First-principles data

## orthorhombic LaCuIn3 (Fmm2, orthorhombic)
HSE06 results
cell volume per atom: 24.0 Å3/atom

## rhombohedral InGa4P2As3 (R3m, rhombohedral)
HLE17 results
hole effective mass m_h* harmonically averaged over directions: 0.128 m_0

## orthorhombic Sr2IrRhN2 (Pmmm, orthorhombic)
optB88-vdW results
mean density of states in a window of roughly ±0.2 eV centred on E_F: 0.355 states/eV per atom

## orthorhombic Cd3ZnS2Te2 (Pmm2, orthorhombic)
r2SCAN results
cell volume per atom: 28.4 Å3/atom

## rhombohedral Sr2AgCu (R3m, rhombohedral)
MACE-MPA-0 (machine-learned potential) results
Hill shear modulus: 9.82 GPa
VRH-averaged elastic modulus E: 25.17 GPa
second-order elastic constant C11: 39.36 GPa
second-order elastic constant C12: 17.32 GPa
second-order elastic constant C13: 8.97 GPa
second-order elastic constant C33: 28.27 GPa

## orthorhombic Hf3TaNi2 (Fmm2, orthorhombic)
HSE06 results
cell volume per atom: 17.1 Å3/atom

## ZrZnGa2 (P4/mmm)
MACE-MPA-0 (machine-learned potential) results
second-order elastic constant C44: 73.99 GPa
isotropic Poisson ratio (VRH): 0.259
longitudinal sound velocity v_l (polycrystalline): 5.350 km/s
polycrystalline transverse sound velocity: 3.051 km/s
elastic Debye temperature θ_D: 393.6 K

## tetragonal Y2CuNi (P4/mmm, tetragonal)
PBEsol results
intrinsic resistivity at 300 K: 20.4 μΩ cm